First-principles data

ωB97M-V//ωB97X-D3(BJ) gives gaseous Zn(allyl)2 (name: bis(allyl)zinc) a weight of Zn-centered 4s orbitals in the rearranged anion's excess-electron orbital of 37 %, a weight of C-centered 2p orbitals in the rearranged anion's excess-electron orbital of 24 %, a weight of C-centered 2s orbitals in the rearranged anion's excess-electron orbital of 5 %, a portion of the attached electron's MO in the rearranged anion not spanned by the occupied free-atom shells of 32 % and a ⟨r²⟩^(1/2) of the extra electron's orbital in the rearranged anion of 2.7 Å.